DFT results

free-standing (001) slab of polar orthorhombic (Pca21) Hf0.5Zr0.5O2 with 6 cation layers, polar axis c, Hf and Zr in alternate planes, bare, faces named by its polarization as cut by r²SCAN+rVV10 (remark: not checked against measurements; the film left that phase as it relaxed, and what it became depends on the search) -> surface excess energy per unit area relative to the parent crystal, averaged over both sides 1.912 J m-2, relative energy ΔE referenced to monoclinic P21/c bulk 565.4 meV per cation, vacuum level step across the film (positive-polarization side minus negative-polarization side) -0.06 eV